DFT results

The (001) surface of Co2Cu (space group P2/m) (18.5 Å film) was studied in GGA-PBE, where its γ_surf equals 1.6 J/m². Within AM05, the (100) surface plane of zirconium copper silicide (ZrCuSi2) (space group P4/nmm, tetragonal) (3.7 Å thick) (remark: doubtful: it includes the strain energy of another functional's geometry) is found to have a γ_surf of 2.1 J/m². Within GGA-PBEsol, a free-standing 2D crystal of Ti2N2ClBr (remark: doubtful) is found to have an ionization potential of 6.2 eV. A free-standing 2D crystal of Sn3SSe5 was studied in HSEsol (remark: doubtful), where its ionization potential equals 6.5 eV.